Calculated properties

In-Ga-Zn oxide (amorphous, 2:1:1 metal atomic ratio), In atom (neighbours O at 2.08, 2.12, 2.12, 2.18 and 2.26 Å; nearest metal In at 3.17 Å; 6.64 Å from the defect) at an O vacancy holding one H (charge 0; as H on metal; the missing O was bonded to 3 In and 1 Ga; nearest metals In at 1.8 Å, In at 2.4 Å, Ga at 2.5 Å, In at 3.5 Å and In at 3.6 Å) by r2SCAN (remark: not checked against measurements; a learned potential made the glass; this method's Ga and In couplings were 30 to 70% too small in two measured radicals; the isotropic part lacks core polarization; this form is never the stable one in HSE06) → isotropic ¹¹⁵In hyperfine coupling 126 MHz, principal ¹¹⁵In hyperfine value (smallest in size) 123 MHz, principal ¹¹⁵In hyperfine value (middle in size) 123 MHz, principal ¹¹⁵In hyperfine value (largest in size) 131 MHz
reaction CO* → C* + O* on Al-terminated θ-CuAl2(001) by rev-vdW-DF2 (remark: not checked against measurements) → reaction energy (each species adsorbed separately) -2.10 eV
H diffusion into the Ni/Si-terminated NiSi(010) surface, axes b < a < c, 1.7 H atoms/nm², from its most stable site up to 2.15 Å deep to that 2.15 to 4.3 Å deep, no tunneling by BEEF-vdW + harmonic transition-state theory on rescaled rev-vdW-DF2 geometries and vibrations (remark: not checked against measurements) → log10 of the rate constant in s⁻¹ (200 °C) 9.7, log10 of the rate constant in s⁻¹ (300 °C) 10.4, log10 of the rate constant in s⁻¹ (400 °C) 10.9
Cu (space group Fm-3m) by r2SCAN (remark: not checked against measurements) → Cu Frenkel pair formation energy (defects far apart) 4.50 eV
clean Si(001)-2×1, reaction P(SiH3)3(g) → P(SiH3)2* + SiH3* (dissociative adsorption; the two halves go to the two atoms of one dimer) at whichever two nearby dimer atoms give the lowest path (bare Si and bare Si), 2.36 nm² cell by r2SCAN+rVV10 (remark: this method missed its lab check on barriers; a lower path may exist) → activation barrier (from the adsorbed state) 0.41 eV, transition-state energy (relative to the separated reactants) -1.31 eV, reverse barrier 1.33 eV
bare (100) face of TiN, reaction Mo(PhEt)2 → C16H19Mo* + H* (by C-H scission, on the surface's metal atoms; Mo(PhEt)2 = bis(ethylbenzene)molybdenum) at a full inhibitor layer of 3-hexyne (bound by hexyne → C6H9* + ½ H2; 2.8 per nm²), less one molecule per cell,, 1.78 nm² supercell by r2SCAN+rVV10 (remark: not checked against measurements; an unconfirmed saddle) → activation barrier (from the adsorbed state) 1.45 eV
a free-standing (-111) film of 3 cation layers cut from monoclinic (P21/c) ZrO2, bare by HSE06 on r2SCAN+rVV10 geometries (remark: not checked against measurements) → surface energy (mean of both faces) 1.04 J/m², energy relative to the bulk monoclinic (P21/c) phase 482.5 meV per cation, magnitude of the difference between its faces' vacuum levels 0.00 eV
MoO<sub>2</sub>Cl<sub>2</sub>(ads) → MoO<sub>2</sub>Cl(ads) + Cl(ads) on Si-terminated Mo<sub>5</sub>Si<sub>3</sub>(110) by harmonic transition-state theory on rev-vdW-DF2 (remark: this method missed its lab check on barriers; the barrier may be too low, as DFT didn't follow the whole path; it probably has a faster way to split) → log10 of the forward rate constant in s⁻¹ (200 °C) 8.0, log10 of the forward rate constant in s⁻¹ (300 °C) 9.0, log10 of the forward rate constant in s⁻¹ (400 °C) 9.6, log10 of the backward rate constant in s⁻¹ (300 °C, per site at unit coverages) 1.6, log10 of the reaction probability per collision from the gas (300 °C) 0.0
Mo adatom on the bcc Mo(111) surface, non-reconstructed surface by PBEsol (remark: not checked against measurements; this ideal face wouldn't be stable in equilibrium) → formation energy (against the bulk) 0.14 eV
amorphous In-Ga-O with In:Ga = 2:1, O atom (bonded to 3 In and 1 Ga; 2.63 Å from the defect) at interstitial H (charge +1; as a hydroxyl; nearest metals In at 2.4 Å, In at 2.6 Å, In at 2.7 Å, In at 2.7 Å and Ga at 2.9 Å) by HSE06 on r2SCAN geometries (remark: such values missed their lab check; a learned potential made the glass) → quadrupole coupling C_Q of ¹⁷O 1.50 MHz
silanol-terminated SiO<sub>2</sub>(101) in the α-cristobalite structure, α<sub>OH</sub> = 4.9 OH/nm² (single silanols only), reaction O-AlMe2* + H2O → O-AlMe(OH)* + CH4 (co-reactant's ligand exchange; following O-H* + AlMe3 → O-AlMe2* + CH4; the grafted Al is bonded to one O and one OH of the surface), 1.63 nm² surface cell by RPBE//r2SCAN+rVV10 (remark: not checked against measurements) → adsorption energy before reaction (negative if bound) -0.72 eV, reaction energy (from the separated reactants to the separated products) -1.50 eV, reaction energy (from the separated reactants to the separated products, at the best site found) -1.82 eV, reaction energy (from the separated reactants to the adsorbed products, before desorption) -1.03 eV
gas-phase reaction ZnMe(vinyl) → ZnMe + vinyl by a collision-limit estimate on CCSD(T)//PBE0-D3(BJ) (remark: not checked against measurements) → log10 of an upper bound on the high-pressure rate constant in s⁻¹ (200 °C) -20.7, log10 of an upper bound on the high-pressure rate constant in s⁻¹ (300 °C) -13.9, log10 of an upper bound on the high-pressure rate constant in s⁻¹ (400 °C) -9.1
thermal ALD of TaSi2 on Si-terminated TaSi2(10-12) from Ta(CH3O)5, then SiH2I2, doses: 10 Pa for 2 s then 100 Pa for 10 s, with 5 s purges by a mean-field microkinetic model on rev-vdW-DF2 (worse than guessing on published processes) (remark: this model missed its lab check; growth from the precursor alone may be false; the model has no sink for the precursor's carbon, so any that stays limits growth; saturation is unsure, as dense layers rebuild the surface; no growth of TaSi2, with solid SiO2 favoured; that may be false, as this functional puts deposition too far uphill) → net Si growth per cycle (400 °C) 0.017 atoms/nm², net Ta growth per cycle (400 °C) 0.0086 atoms/nm²
bare cubic TaN(100), distorted, surface Ta atom (bonded to 3 N, and to N of the adsorbate; level with the adsorbate-free surface's top heavy atom) beside reacted NF3 (split into N (on Ta) and 3 × F (on Ta)), coverage 0.65 per nm² by r2SCAN ΔSCF on r2SCAN+rVV10 geometries (remark: its lab check passed, but had no case like this; the thin slab distorts; the surface is metastable, as it has a lower form; the slab is probably too thin, so it may be 0.4 eV off; other products may be lower) → core-level Ta 4f7/2 binding-energy shift (relative to the substrate's own line) -0.31 eV, initial-state part of the Ta 4f7/2 shift (relative to the substrate's own line) -0.61 eV, final-state (screening) part of the Ta 4f7/2 shift (relative to the substrate's own line) 0.30 eV
gas-phase reaction BF3 + H2S → BF2(SH) + HF by transition-state theory on ωB97M-V//PBE0-D3(BJ) (remark: not checked against measurements; the barrier from the reactants' complex may be much higher) → log10 of the rate per molecule in s⁻¹ under 100 Pa of the co-reactant (200 °C) -10.6, log10 of the rate per molecule in s⁻¹ under 100 Pa of the co-reactant (300 °C) -8.2, log10 of the rate per molecule in s⁻¹ under 100 Pa of the co-reactant (400 °C) -6.5
*TiBr → *Ti + *Br on TiSi<sub>2</sub>(021) (C49 phase, Si-terminated, a < c < b) by rev-vdW-DF2 (remark: this method puts whole depositions too far uphill) → reaction energy (each species adsorbed separately) 0.62 eV